DFT results

Compound	Space group	Case	Method	Remark	Result	observed
MgSc<sub>2</sub>In	P4/mmm	Cd dopant on an In site, 1 of 8 replaced	r²SCAN	doubtful: the average over energy may be far from the value at the Fermi level itself, and can even change the other way	density of states within about 0.4 eV of the Fermi level 0.802 states/eV per atom	-
Sr<sub>2</sub>VN<sub>3</sub>	C2/c	(001)-oriented surface, 18.3 Å slab	HSE06	-	surface energy 0.97 J/m2	-
SiS<sub>2</sub>	Pna2<sub>1</sub>	(100)-oriented surface, 11.7 Å slab	r²SCAN	-	computed smallest direct gap 1.648 eV	-
A15 Mo<sub>3</sub>Pt	-	-	LDA	-	density of states within about 0.4 eV of the Fermi level 1.018 states/eV per atom	-
LiScIrSb	F-43m	-	PBEsol	-	lowest optical phonon at the zone centre (negative if imaginary) 143.5 cm⁻¹	-
Cs<sub>2</sub>IrFCl<sub>5</sub>	I4mm	(100)-oriented surface, 3.6 Å slab	r²SCAN	-	net magnetic moment 0.11 μB/atom	-
La<sub>4</sub>Zn<sub>2</sub>O	I4/mmm	(001)-oriented surface, 7.3 Å slab	HSE12	-	work function 2.20 eV	-
ordered ZnS<sub>0.5</sub>Te<sub>0.5</sub>	Cm	neutral Zn vacancy defect (site 5 of 6), 36-atom supercell	r²SCAN0	-	computed widest gap near the Fermi level 1.523 eV; computed gap between filled and empty levels 0.000 eV; net spin moment of the cell 0.000 μB; largest spin moment on one atom 0.056 μB	undoped ZnS0.5Te0.5 (alloy): band gap 2.36 eV
Ag<sub>2</sub>Rh<sub>2</sub>Pt<sub>5</sub>	Imm2	-	r²SCAN	-	transverse speed of sound in a polycrystal 2.054 km/s; elastic Debye temperature 277.0 K	-
Hf2Zr2Nb3N7	C2/m	-	PET-OMat-S (machine-learned potential)	-	lowest optical phonon at the zone centre (negative if imaginary) -122.0 cm⁻¹	-
Ir2ZnAl	-	(110) film, about 13 Å thick, with Cu for the outermost Ir	PBEsol	doubtful	density of states within about 0.2 eV of the Fermi level 0.312 states/eV per atom	-
ordered In<sub>0.25</sub>Ga<sub>0.75</sub>As<sub>0.25</sub>Sb<sub>0.75</sub>	Cm	-	PET-MAD-S 1.6 (machine-learned potential)	-	formation energy 0.03 eV/atom	-